DFT results

RPBE on r2SCAN+rVV10 geometries predicts that a shorted capacitor of wurtzite ZnO (0001) between WSi2(110) electrodes (8 cation planes thick, tetragonal WSi2 strained to fit the film, abrupt single-domain model) (remark: the same calculation in r2SCAN+rVV10 missed its lab check; the electrode is strained by up to 5.8%; carriers spilled into the film in r2SCAN+rVV10, so barriers and fields reflect a pinned band edge, not the interface; includes any change in the interface's bonding) has a change in electron Schottky barrier height on polarization reversal (P away from minus toward the electrode) of -1.02 eV. ωB97X-D3(BJ) predicts that the vapor-phase conversion of BBr$_3$ and AlI$_3$ into BBr$_2$I and AlBrI$_2$ by exchange of ligands has a reacting B-Br bond length in reactant 1 of 1.89 Å, a Mayer's bond order for the reacting boron-bromine bond in the first-listed reactant of 1.38, a Hirshfeld stockholder charge of the first reactant's boron atom of 0.09 e, an Al–I interatomic distance for the bond undergoing reaction in the second reactant of 2.43 Å, a Mayer bond index for the Al-I bond that reacts in the second reactant of 1.29 and a Hirshfeld partial charge on the Al atom of the second reactant of 0.35 e. r2SCAN on HSE06 geometries predicts that the O–vacancy complex (O$_\text{N}$–V$_\text{B}$) in hexagonal BN (at the measured lattice, charge -1, spin 1/2, about C2v symmetry, nucleus: N with 3 B at 1.44 to 1.49 Å, 2.47 Å from the atom with the most spin, mean of 2 alike) has a ¹⁴N nuclear quadrupole coupling constant of -0.08 MHz and a Voronoi spin population of the atom of 0.023 electrons. HSE06-D3(BJ) on r2SCAN+rVV10 geometries predicts that a bilayer of PtSSe (S-Pt-Se from the bottom) in AbC AbC stacking (sites lettered from the bottom, anions in capitals) (remark: not checked against measurements) has an electrostatic potential difference (vacuum above minus vacuum below) of 1358.1 mV.